1. Cl_i in amorphous InGaZnO$_4$ with a low mass density of 5.24 g/cm³, at a site where it rests at charge -1 as a chloride ion, with Cl bonded to Zn at 2.39 Å, In at 2.79 Å, Fermi level at the conduction band minimum, against ½Cl2: HSE06 (relaxed in HSE06) (remark: a learned potential made the glass; not checked against measurements; one site in one model) formation energy in charge state -1 -1.59 eV
2. gaseous GeMe3(CH2Ph), name: (benzyl)trimethylgermane: binary-encounter-Bethe (BEB) theory on Hartree-Fock orbitals with an ωB97M-V threshold (remark: this method missed its lab check) maximum total electron-impact ionization cross section 27.2 Å²
3. defect complex of C_O and H near the interface of amorphous HfO$_2$ on amorphous InGaZnO$_4$, 3.1 Å into the amorphous InGaZnO4 from interface 1: TASK (remark: one site in one model; one charge is only metastable; the passivant doesn't stay bonded at the defect; includes a wider rearrangement of the stack; an unsure charge correction; its depth differs with its charge; the same calculation in HSE06 missed its lab check) Fermi level above the amorphous InGaZnO$_4$ VBM at which charge states +7 and +6 have equal formation energy 5.46 eV
4. 2×1-reconstructed Ge(001), otherwise H-terminated, reaction Si2Cl6(g) → SiCl3* + SiCl3* (dissociative adsorption) at the two atoms of one dimer (bare Ge and bare Ge), 2.56 nm² cell: RPBE//r²SCAN+rVV10 (remark: not checked against measurements; other bonds change too) ΔE$_{rxn}$ from the separated reactants to the product -0.63 eV
5. reaction CuI + (CH3)2NNH2 → Cu(CH3N(CH3)NH) + HI in the gas phase: collision-limit rate theory on r²SCAN-D4//ωB97X-D3(BJ) (remark: the same calculation in ωB97M-V missed its lab check on rates; no saddle was found, and the real rate may be far lower; the pair may be trapped as a complex) upper bound on log10(k$_∞$/cm³ molecule⁻¹ s⁻¹) at 100 °C -27.2, upper bound on log10(k$_∞$/cm³ molecule⁻¹ s⁻¹) at 200 °C -23.5, upper bound on log10(k$_∞$/cm³ molecule⁻¹ s⁻¹) at 300 °C -21.1, upper bound on log10(k$_∞$/cm³ molecule⁻¹ s⁻¹) at 400 °C -19.4
6. bare Ru(0001) surface, band of the wag of CH2 bonded to N and Ru (mixed with the rock of CH3 bonded to N; one mode per cell) at the reacting site after the step NMe2* → MeN=CH2* + H* (earlier: NMe2 is adsorbed alone), 1.0 nm² cell: PBEsol (remark: not checked against measurements; the product may have lower forms) out-of-plane IR intensity per cell 0.2 km/mol
7. bare InAs(110) surface, etch step (*As)2(*AsBr)InBr → the surface without it + InBr(g) (InBr leaving; once the site has reacted with 1 Br2), 1.57 nm² cell: rev-vdW-DF2//r²SCAN+rVV10 (remark: not checked against measurements; the products lie above the transition state; the saddle covers only part of the step) activation energy 1.58 eV, effective barrier including desorption, defined as the largest rise from any state to a later state 1.80 eV
8. polar orthorhombic (Pca21) ZrO$_2$ with Ti on 12.5% of the cation sites, (111) film at 0% biaxial strain, one quasi-random Zr28Ti4O64 cell, uniform polarization reversal with the polar and spacer layers swapping roles: r²SCAN+rVV10 V$_{TS}$ per cation 33.51 Å^3, calculated bandgap (at the transition state) 3.56 eV
9. shorted FeCAP made of (001)-oriented Pca21 Hf$_{0.5}$Zr$_{0.5}$O$_2$ and W(110) electrodes, 8 cation planes thick, ordered alloy, bcc W strained to fit the film, abrupt single-domain model, polarization counted from cubic fluorite, with Zr in place of all the outermost cations at its top interface, polarized away from the top interface: r²SCAN+rVV10 (remark: not checked against measurements) top-contact Schottky barrier for electrons minus that of the stoichiometric contact 0.04 eV
10. the reaction Ir(cod)(Cp)* → Ir(cyclo[CCHCHCHCH])(cod)* + H* on Ir(100), cod: 1,5-cyclooctadiene: harmonic transition-state theory on optB88-vdW//rev-vdW-DF2 (remark: the same calculation in rev-vdW-DF2 missed its lab check on barriers; an adsorbate's ring lies on the surface, and has nearly left its metal) base-10 logarithm of the per-site reverse rate constant in s⁻¹ at 300 °C and unit coverages -20.8
11. amorphous oxide of In and Ga in the atomic ratio 2:1, O atom (bonded to 4 In; 2.36 Å from the defect) at an O vacancy (charge 0; the missing O was bonded to 3 In; nearest metals In at 1.7 Å, In at 2.0 Å, In at 2.2 Å, In at 3.2 Å and In at 3.3 Å): LAK on r²SCAN geometries (remark: such values missed their lab check; a learned potential made the glass) ¹⁷O quadrupole coupling C_Q (eQV_zz/h) -1.49 MHz
12. hydroxylated (101) face of α-cristobalite SiO$_2$ with 4.9 OH nm⁻² present as single silanols, band of the O-H stretch of weakly hydrogen-bonded OH bonded to Si (the higher in wavenumber of 2 such; one mode per cell) at the reacting site after the step O-H* + BCl3 → O-BCl2* + HCl, 1.6 nm² cell: r²SCAN+rVV10 (remark: such values missed their lab check in r2SCAN+rVV10; the product may have lower forms; rough for a hydrogen-bonded group) Morse estimate of the anharmonic vibrational wave number 3560 cm^-1